DFT results

With PBE0-D3(BJ)/SMD//B3LYP-D4, we obtain for the cleavage of the Hf–O bond by H3PO4 in water for the Hf(OH)2F-OHf(OH)3 cluster model of HfO2 (3 further explicit waters, etchant at 1 mol/L, a path on which the metal first binds the new group) (remark: this method missed its lab check; the change with temperature is unreliable; the metal has fewer neighbors than in many solids, so may react far more easily than its film; the metal may hold too few waters; ωB97M-V's barriers on metals are below measured ones; forms with a further bridge, which can be much lower, were left out) a per-bond log10 TST rate (rate in s⁻¹) for 1 M etchant at T = 80 °C of 2.6 and a per-bond log10 TST rate (rate in s⁻¹) for 1 M etchant at T = 160 °C of 4.7.
With ωB97M-V/C-PCM//B3LYP-D4, we obtain for the aqueous reaction between the OH⁻ anion and Si(OH)3-CH2SiH3 (a cluster analogue of SiC or SiCO) that breaks the Si–C linkage (6 further explicit waters, etchant at 1 mol/L, associative path) (remark: this method missed its lab check; the change with temperature is unreliable; B3LYP-D4 and ωB97M-V disagree, so the saddle may be misplaced) a per-bond log10 TST rate (rate in s⁻¹) for 1 M etchant at T = 80 °C of -3.4.